DFT results

Nb2FeCo3 (P63/mmc)
functional: r²SCAN
signed spin polarisation of the current (majority +, minority −): 0.00 %

CaMgZnAs2 (P3m1), temperature: 300
functional: Boltzmann equation in r²SCAN
isotropic average of the lattice thermal conductivity at room temperature at the r2SCAN level: 4.33 W/m·K
300 K lattice thermal conductivity (LTC) in the lowest-κ direction from r2SCAN Boltzmann transport calculations: 3.27 W/m·K
ratio of maximum to minimum directional lattice thermal conductivity at room temperature from the Boltzmann transport equation with the r2SCAN functional: 1.48
mean fractional phonon linewidth at room temperature from r²SCAN Boltzmann transport calculations: 1.27 %
r2SCAN BTE coherent share of κ_lat at room temperature: 2.33 %